AlSb in F-43m, recoiling Sb atom, bonded to 4 Al, 144-atom cell at 0 K, kicked along [0.17 -1 0.01], 48° from pointing at a bonded neighbour, on a line that passes 1.8 Å from the Al atom 4.8 Å ahead, one trajectory after a recoil of 14.3 eV by r2SCAN molecular dynamics -> instantaneous KE of the primary recoil (t = 7.57 fs) 13.73 eV, instantaneous KE of the primary recoil (t = 9.98 fs) 13.34 eV, instantaneous KE of the primary recoil (t = 14.92 fs) 12.35 eV, instantaneous KE of the primary recoil (t = 22.73 fs) 10.66 eV, instantaneous KE of the primary recoil (t = 34.12 fs) 8.70 eV, instantaneous KE of the primary recoil (t = 53.52 fs) 6.36 eV
a free-standing (-111) film of 6 cation layers cut from monoclinic (P21/c) ZrO2, bare, doped with 1 Zn for Zr and 1 O vacancy per 44 Å² cell, dopants in the outermost cation layer by r2SCAN on r2SCAN+rVV10 geometries (remark: the same calculation in r2SCAN+rVV10 missed its lab check) -> E$_{seg}$ relative to the middle of the film (negative means favorable) -1.724 eV per Zn
Si–Si bond rupture in aqueous medium with OH⁻ as the etching species (silicon represented by the cluster SiH(SiH$_{3}$)$_{2}$–SiH$_{3}$), 1 M etchant, no further explicit water, associative path by r2SCAN-D4/SMD//B3LYP-D4 (remark: this method missed its lab check; with so few waters the separated reactants lie too high, so the etchant seems too reactive) -> Gibbs free energy of association of the separated reactants into the reactant complex at 25 °C 15.7 kJ/mol, activation free energy from the separated reactants to the first transition state (Si–O bond formation) at 25 °C 28.2 kJ/mol, ΔG of the first intermediate (adduct) vs. separated reactants at 25 °C -22.4 kJ/mol, Gibbs energy change from the separated reactants to transition state 2 (Si–Si bond scission) at 25 °C -0.2 kJ/mol, relative free energy of the bond-cleaved second intermediate bearing a new group on its center (25 °C, sum of isolated reactants set to zero) -14.5 kJ/mol, Gibbs free energy of TS3 (H transfer) relative to the separated reactants at 25 °C -18.1 kJ/mol
BP in F$\bar{4}$3m, P-core 30° Shockley partial with P on the B site,, Burgers vector 1/6⟨112⟩, line along ⟨110⟩, glide plane (111), core structure: glide set, with its core atoms paired along the line, one defect per 12.8 Å of line by r2SCAN (remark: this method missed its lab check in Si) -> segregation energy from the bulk (charge state +2) to the dislocation core (charge state 0), Fermi level at mid-gap, sign chosen so that positive means attraction 1.02 eV, segregation energy to the dislocation for charge state +1, sign chosen so that positive means attraction 0.87 eV, segregation energy to the dislocation for charge state 0, sign chosen so that positive means attraction 1.57 eV
(0001)-oriented wurtzite Al$_{0.67}$Sc$_{0.33}$N between shorted (111)-oriented platinum electrodes, 8 cation planes thick, ordered alloy with zigzag chains of the rarer cation, fcc Pt strained to fit the film, abrupt single-domain model, polarized from bottom to top, with one added N atom in the layer of cation plane 3 from the bottom, one per 55 Å², neutral cell, planes counted from the interface that the polarization points away from by r2SCAN+rVV10 (remark: not checked against measurements) -> out-of-plane polar cation–anion displacement in cation layer 7 0.50 Å, out-of-plane polar cation–anion displacement in cation layer 8 0.55 Å
hydroxylated (0001) surface of wurtzite ZnO with 5.6 bridging OH groups per nm², surface O atom (bonded to Zn, and to Sn of the adsorbate; accepting an H bond from O; 0.5 Å above the adsorbate-free surface's top heavy atom) beside the adsorbed product of the step O-Sn(NMe2)3* + H2O → O-Sn(NMe2)2(OH)* + HNMe2 (earlier: Sn(NMe2)4 binds at O-H and loses NMe2 as HNMe2), surface coverage 0.92 nm⁻² by PBEsol ΔSCF on r2SCAN+rVV10 geometries (remark: its lab check passed, but had no case like this; the slab has an unscreened polarization field; the slab's own field lowers the top's lines by roughly 0.2 eV against the substrate's; the product may have lower forms) -> O 1s BE (vs. E$_{vac}$ of the adsorbate-free surface, one-point calibration to experiment) 532.42 eV, O 1s BE shift from the substrate signal -1.10 eV
4H-CSi in P6$_{3}$mc, Mg atom occupying a Si lattice site paired with an O atom occupying a C lattice site (Mg$_{\mathrm{Si}}$–O$_{\mathrm{C}}$), 4H polytype, charge 0, on the Si site with 4 C at 1.88 to 1.89 Å and the C site with 4 Si at 1.88 to 1.90 Å, atom: O with 3 Si at 1.91 to 1.92 Å and 1 Mg at 2.12 Å, part of the defect by r2SCAN ΔSCF (remark: such values missed their lab check) -> O 1s core-level binding energy shift relative to substitutional O on the C site in charge state +2 -0.79 eV, O 1s initial-state CLS vs. O_C (q = +2) -1.19 eV, final-state contribution to the O 1s core-level shift relative to O on the C site in charge state +2 0.40 eV
isolated tantalum adatom on the clean (0001) face of alpha-phase Al$_{2}$O$_{3}$ by HSE06+D3(BJ)//r2SCAN+rVV10 (remark: the same calculation in r2SCAN+rVV10 missed its lab check on metal adatoms) -> adsorption energy referenced to the isolated gas-phase atom (negative if bound) -3.665 eV